{"formula": "Na2Ra", "sg": "P63/mmc, #194", "xc": "PBEsol", "logarithmic mean energy of the phonons that couple [meV]": 5.8, "product of λ and the phonons' mean square energy [meV²]": 12}
{"formula": "AlLi2Pd", "sg": "F-43m, #216", "xc": "PBEsol", "logarithmic mean energy of the phonons that couple [meV]": 18.3, "London penetration depth without defects [nm]": 31, "coherence length without defects [nm]": 7687, "product of λ and the phonons' mean square energy [meV²]": 264}
{"formula": "CuLi2Si", "sg": "F-43m, #216", "xc": "PBEsol", "logarithmic mean energy of the phonons that couple [meV]": 25.8, "product of λ and the phonons' mean square energy [meV²]": 319}
{"formula": "Al2B10LiMg2", "sg": "P6/mmm, #191", "xc": "r2SCAN", "logarithmic mean energy of the phonons that couple [meV]": 63.2, "London penetration depth without defects in r2SCAN [nm]": 38, "coherence length without defects in r2SCAN [nm]": 456, "spread of the superconducting gap over the Fermi surface in r2SCAN [%]": 370, "product of λ and the phonons' mean square energy in r2SCAN [meV²]": 2310}
{"formula": "BaFN", "sg": "C2/m, #12", "xc": "PBEsol", "logarithmic mean energy of the phonons that couple [meV]": 17.0, "product of λ and the phonons' mean square energy [meV²]": 271}
{"formula": "As2KRh2", "sg": "I4/mmm, #139", "xc": "PBEsol", "logarithmic mean energy of the phonons that couple [meV]": 14.5, "product of λ and the phonons' mean square energy [meV²]": 82}
{"formula": "Ag2CaTl", "sg": "Pmma, #51", "xc": "PBEsol", "logarithmic mean energy of the phonons that couple [meV]": 6.3, "London penetration depth without defects [nm]": 45, "coherence length without defects [nm]": 6729, "product of λ and the phonons' mean square energy [meV²]": 34}
{"formula": "In8La2Rh", "sg": "P4/mmm, #123", "xc": "PBEsol", "logarithmic mean energy of the phonons that couple [meV]": 10.6, "product of λ and the phonons' mean square energy [meV²]": 48}
{"formula": "D019 InTi3", "sg": "P63/mmc, #194", "xc": "PBEsol", "logarithmic mean energy of the phonons that couple [meV]": 18.3, "product of λ and the phonons' mean square energy [meV²]": 145}
{"formula": "Li8Sb3", "sg": "Immm, #71", "xc": "PBEsol", "logarithmic mean energy of the phonons that couple [meV]": 18.4, "product of λ and the phonons' mean square energy [meV²]": 262}
{"formula": "Y2ReRu3", "sg": "P63/mmc", "xc": "PBEsol", "logarithmic mean energy of the phonons that couple [meV]": 15.0, "London penetration depth without defects [nm]": 83, "coherence length without defects [nm]": 26, "spread of the superconducting gap over the Fermi surface [%]": 59, "product of λ and the phonons' mean square energy [meV²]": 229}
{"formula": "InPb2Tl", "sg": "P4/mmm, #123", "xc": "PBEsol", "logarithmic mean energy of the phonons that couple [meV]": 4.7, "London penetration depth without defects [nm]": 36, "coherence length without defects [nm]": 180, "spread of the superconducting gap over the Fermi surface [%]": 27, "product of λ and the phonons' mean square energy [meV²]": 40}
{"formula": "B2LiTc2", "sg": "P4/mbm, #127", "xc": "PBEsol", "logarithmic mean energy of the phonons that couple [meV]": 36.2, "product of λ and the phonons' mean square energy [meV²]": 592}
{"formula": "Rh3PtP2", "sg": "P-4m2", "xc": "PBEsol", "logarithmic mean energy of the phonons that couple [meV]": 18.6, "product of λ and the phonons' mean square energy [meV²]": 87}
{"formula": "CaCoGe2", "sg": "Cmcm, #63", "xc": "PBEsol", "logarithmic mean energy of the phonons that couple [meV]": 11.4, "London penetration depth without defects [nm]": 57, "coherence length without defects [nm]": 161, "spread of the superconducting gap over the Fermi surface [%]": 61, "product of λ and the phonons' mean square energy [meV²]": 153}
{"formula": "C4Mo2ScTi", "sg": "P-3m1, #164", "xc": "PBEsol", "logarithmic mean energy of the phonons that couple [meV]": 33.9, "London penetration depth without defects [nm]": 86, "coherence length without defects [nm]": 8, "spread of the superconducting gap over the Fermi surface [%]": 24, "product of λ and the phonons' mean square energy [meV²]": 2041}
{"formula": "Pt2Th", "sg": "I4/mmm, #139", "xc": "PBEsol", "logarithmic mean energy of the phonons that couple [meV]": 11.4, "product of λ and the phonons' mean square energy [meV²]": 21}
{"formula": "PPt5Y", "sg": "P4/mmm, #123", "xc": "PBEsol", "logarithmic mean energy of the phonons that couple [meV]": 14.7, "product of λ and the phonons' mean square energy [meV²]": 84}
{"formula": "Heusler LuPd2Sn", "xc": "PBEsol", "logarithmic mean energy of the phonons that couple [meV]": 6.7, "London penetration depth without defects [nm]": 55, "coherence length without defects [nm]": 206, "spread of the superconducting gap over the Fermi surface [%]": 60, "product of λ and the phonons' mean square energy [meV²]": 53}
{"formula": "Li2MgZn", "sg": "Fm-3m", "xc": "PBEsol", "logarithmic mean energy of the phonons that couple [meV]": 13.7, "London penetration depth without defects [nm]": 33, "coherence length without defects [nm]": 943, "product of λ and the phonons' mean square energy [meV²]": 236}
{"formula": "AlIr2Mg", "sg": "Fm-3m, #225", "xc": "PBEsol", "logarithmic mean energy of the phonons that couple [meV]": 17.3, "product of λ and the phonons' mean square energy [meV²]": 65}
{"formula": "HfPb2", "sg": "P6222, #180", "xc": "PBEsol", "logarithmic mean energy of the phonons that couple [meV]": 8.1, "London penetration depth without defects [nm]": 54, "coherence length without defects [nm]": 1361, "product of λ and the phonons' mean square energy [meV²]": 43}
{"formula": "CN3Zr4", "sg": "P4/mmm, #123", "xc": "PBEsol", "logarithmic mean energy of the phonons that couple [meV]": 33.9, "London penetration depth without defects [nm]": 35, "coherence length without defects [nm]": 125, "spread of the superconducting gap over the Fermi surface [%]": 53, "product of λ and the phonons' mean square energy [meV²]": 1137}
{"formula": "ordered Zr0.75Ti0.25N", "sg": "R-3m, #166", "xc": "PBEsol", "logarithmic mean energy of the phonons that couple [meV]": 31.9, "London penetration depth without defects [nm]": 36, "coherence length without defects [nm]": 71, "spread of the superconducting gap over the Fermi surface [%]": 34, "product of λ and the phonons' mean square energy [meV²]": 1131}
{"formula": "AgTe2", "sg": "Pa-3, #205", "xc": "PBEsol", "logarithmic mean energy of the phonons that couple [meV]": 6.9, "London penetration depth without defects [nm]": 81, "coherence length without defects [nm]": 71, "spread of the superconducting gap over the Fermi surface [%]": 36, "product of λ and the phonons' mean square energy [meV²]": 75}
{"formula": "NiSbSr", "sg": "P-6m2, #187", "xc": "PBEsol", "logarithmic mean energy of the phonons that couple [meV]": 11.6, "product of λ and the phonons' mean square energy [meV²]": 61}
{"formula": "ScRh3B", "sg": "Pm-3m", "xc": "PBEsol", "logarithmic mean energy of the phonons that couple [meV]": 17.6, "product of λ and the phonons' mean square energy [meV²]": 181}
{"formula": "MgSr7", "sg": "P4/mmm, #123", "xc": "PBEsol", "logarithmic mean energy of the phonons that couple [meV]": 7.9, "product of λ and the phonons' mean square energy [meV²]": 33}
{"formula": "PdZr2", "sg": "I4/mcm, #140", "xc": "PBEsol", "logarithmic mean energy of the phonons that couple [meV]": 12.1, "London penetration depth without defects [nm]": 83, "coherence length without defects [nm]": 32, "spread of the superconducting gap over the Fermi surface [%]": 41, "product of λ and the phonons' mean square energy [meV²]": 185}
{"formula": "Cu3Se4Zr", "sg": "P-43m, #215", "xc": "PBEsol", "logarithmic mean energy of the phonons that couple [meV]": 11.4, "London penetration depth without defects [nm]": 99, "coherence length without defects [nm]": 1886, "product of λ and the phonons' mean square energy [meV²]": 105}
{"formula": "MoTcRh2", "sg": "I-4m2", "xc": "PBEsol", "logarithmic mean energy of the phonons that couple [meV]": 18.6, "London penetration depth without defects [nm]": 40, "coherence length without defects [nm]": 42, "spread of the superconducting gap over the Fermi surface [%]": 29, "product of λ and the phonons' mean square energy [meV²]": 311}
{"formula": "B6Mo2Sc", "sg": "R-3m, #166", "xc": "PBEsol", "logarithmic mean energy of the phonons that couple [meV]": 27.4, "London penetration depth without defects [nm]": 46, "coherence length without defects [nm]": 46, "spread of the superconducting gap over the Fermi surface [%]": 44, "product of λ and the phonons' mean square energy [meV²]": 1249}